First-principles data

Cu₅Pd (Cmmm, No. 65), Pt-on-Cu substitution (PtCu) (site 1 of 3), 1-in-30 replacement
functional: HISS
near-Fermi-level density of states (DOS, window half-width ≈ 0.4 eV): 0.210 states/eV per atom

AlGa₂In₄P₇ (R3m, No. 160), Cd-on-In substitution (CdIn) (site 3 of 4), 1-in-12 replacement
functional: DFT (r2SCAN)
ΔE_sub: 1.17 eV

TaIr (Pmma), Mn substituting for Ta (site 2 of 2), 1 in 12
functional: HISS
near-Fermi-level density of states (DOS, window half-width ≈ 0.4 eV): 0.500 states/eV per atom
spin polarisation near the Fermi level: 3.04 %
net magnetic moment of the simulation cell (spin only): 3.108 Bohr magnetons
highest spin magnetic moment among all atomic sites: 4.247 Bohr magnetons

RhCu₂Se₄ (P2/m, No. 10), neutral vacancy on the Se sublattice (VSe) (next to 2 Cu, 1 Rh and 1 Se), 28-atom supercell
functional: DFT (r2SCAN)
near-Fermi-level density of states (DOS, window half-width ≈ 0.4 eV): 0.440 states/eV per atom

NiZrSi (1 0 0) surface (I4/mmm, No. 139), film 11.1 angstroms in thickness
functional: BEEF-vdW
remark: doubtful: it includes the strain energy of another functional's geometry
E_surf: 2.39 J/m^2

Pt3In2 (P63/mmc), Ni substituting for Pt, 1 in 24
functional: DFT (r2SCAN)
cell length a: 5.602 angstrom
unit cell dimension c: 13.79 angstrom
average bond length at the dopant site (11 nearest neighbors): 2.792 angstrom
relative variation of the volume per atom: -0.707 %

Rh₃Ir₃Ti₂ (P6̄m2, No. 187)
functional: DFT (r2SCAN)
near-Fermi-level density of states (DOS, window half-width ≈ 0.4 eV): 0.758 states/eV per atom

Sn₂Mg (0 0 1) surface (C2/m, No. 12), film 8.6 angstroms in thickness
functional: BLYP
remark: doubtful: it includes the strain energy of another functional's geometry
E_surf: 0.08 J/m^2

TiPdNiAu (I-4m2), (100) surface, 11.5 Å film
functional: PET-OMat-S (machine-learned potential)
E_surf: 1.82 J/m^2

Ti4ZnGe7 (I-4m2)
functional: SCAN
formation energy per atom: -0.48 eV/atom

NiAs-type AlAs (P6₃/mmc, No. 194)
functional: r²SCAN+rVV10
near-Fermi-level density of states (DOS, window half-width ≈ 0.4 eV): 0.176 states/eV per atom

InLiK₂As₂ (0 1 0) surface (Cmce, No. 64), film 7.8 angstroms in thickness
functional: DFT (r2SCAN)
EA: 1.08 eV

ZnHf₂C (0 0 1) surface (Cmcm, No. 63), film 8.9 angstroms in thickness
functional: vdW-DF3-opt1
remark: doubtful: it includes the strain energy of another functional's geometry
E_surf: 1.98 J/m^2

Sr₂AsI (112̄0) surface (R3̄m, No. 166), film 18.2 angstroms in thickness
functional: hybrid DFT (HSE06)
IP: 3.85 eV

RuO2 (Pa-3), N substituting for O, 1 in 32
functional: PBEsol+DMFT
remark: doubtful: the run may have ended in a false, metastable or unconverged electronic or spin state
largest local d moment surviving at long times in the paramagnet: 0.990 Bohr magnetons
largest instantaneous d-electron local moment: 1.889 Bohr magnetons

ScPdAuCu (I-4m2), Ni substituting for Pd, 1 in 8
functional: hybrid DFT (HSE06)
ΔE_sub: 1.08 eV

MnCd₄S₄Se (1 0 0) surface (I4̄, No. 82), film 18.3 angstroms in thickness
functional: HISS
calculated bandgap energy: 1.99 eV

Ti₂Ge (P6̄2m, No. 189)
functional: AM05
remark: doubtful: it includes the strain energy of another functional's geometry
formation energy per atom: -0.68 eV/atom

IrV₂WO₈ (Imm2, No. 44)
functional: DFT (PBEsol)
V/N: 10.3 A^3/atom

Y₄SbP₂Bi (P4/mmm, No. 123)
functional: LAK
remark: doubtful: it includes the strain energy of another functional's geometry
formation energy per atom: -1.27 eV/atom

YBaBSe₄ (P2₁/m, No. 11), I-on-Se substitution (ISe) (site 1 of 3), 1-in-16 replacement
functional: r²SCAN+D3(BJ)-ATM
net magnetic moment of the simulation cell (spin only): 1 Bohr magnetons
highest spin magnetic moment among all atomic sites: 0.269 Bohr magnetons

TiZr₂C₂ (C2/m, No. 12), neutral vacancy on the Zr sublattice (VZr) (5-fold site), 30-atom supercell
functional: hybrid DFT (HSE06)
near-Fermi-level density of states (DOS, window half-width ≈ 0.4 eV): 0.397 states/eV per atom

PbSnSSe (P2/m), neutral Sn-on-S antisite, 32-atom cell
functional: r²SCAN-L
calculated electronic gap between occupied and empty levels: 0.000 eV

AlFe₂Ge (P4/mmm, No. 123)
functional: hybrid DFT (HSE06)
near-Fermi-level density of states (DOS, window half-width ≈ 0.4 eV): 0.296 states/eV per atom
spin polarisation near the Fermi level: -67.21 %
highest spin magnetic moment among all atomic sites: 0.468 Bohr magnetons

CsNa4LiBi2 (P3m1)
functional: PET-MAD-S 1.6+D3(BJ) (machine-learned potential)
Debye temperature from elastic wave velocities: 151.2 K

NiVNb (Amm2, No. 38), Ta-on-vanadium substitution (Ta_{V}) (site 1 of 3), 1-in-12 replacement
functional: PET-OMAD-S (machine-learned potential)
ΔE_sub: 0.61 eV

ZrZn₂Ge₂ (Cmcm, No. 63)
functional: hybrid DFT (HSE06)
remark: doubtful: it includes the strain energy of another functional's geometry
formation energy per atom: -0.37 eV/atom

TiNbCAs (P63mc), neutral As interstitial, 32-atom cell
functional: DFT (r2SCAN)
near-Fermi-level density of states (DOS, window half-width ≈ 0.4 eV): 0.335 states/eV per atom

Ge₂STe (Cc, No. 9), neutral vacancy on the Te sublattice (VTe), 32-site supercell, all Δμ = 0 relative to the elemental phases
functional: hybrid DFT (HSE06)
remark: doubtful: it includes the strain energy of another functional's geometry
ΔEf: 1.40 eV

Tl₂Se₅ (C2/m, No. 12)
functional: PET-OMat-S (machine-learned potential)
formation energy per atom: -0.17 eV/atom

WRh3 (P63/mmc), Zr substituting for W, 1 in 6
functional: DFT (r2SCAN)
cell length a: 5.482 angstrom
unit cell dimension c: 4.368 angstrom
average bond length at the dopant site (12 nearest neighbors): 2.760 angstrom
relative variation of the volume per atom: 1.215 %

Fe₂CrV (F4̄3m, No. 216)
functional: DFT (PBEsol)
near-Fermi-level density of states (DOS, window half-width ≈ 0.4 eV): 1.065 states/eV per atom
spin polarisation near the Fermi level: 24.40 %
modulus of rigidity (Hill average): 113.1 GPa
isotropic Young's modulus in the Voigt–Reuss–Hill (VRH) scheme: 293.6 GPa
c11: 372.2 GPa
c12: 177.3 GPa